DFT results

| crystal | space group | functional | result |
|---|---|---|---|
| Cd3Te2S | P3m1 | r²SCAN+rVV10 | formation energy -0.56 eV/atom |
| HfVSi | P4/nmm | r²SCAN, harmonic | upper limit of the r2SCAN phonon spectrum 396 cm^-1; lowest cell-doubling phonon frequency (r2SCAN, negative if imaginary) 79 cm^-1; ratio of upper to lower edge energy of the lowest-energy phonon gap with the r2SCAN meta-GGA (taken as 1 if gapless) 1.07; harmonic vibrational heat capacity per unit volume at 298 K calculated with r2SCAN 2.292 MJ/(m³·K) |